Simulation summary

At the HSE level, Sr2ScMoO6 (space group P21/c) shows a computed smallest valence-to-conduction band separation at the same k-point of 1.29 eV.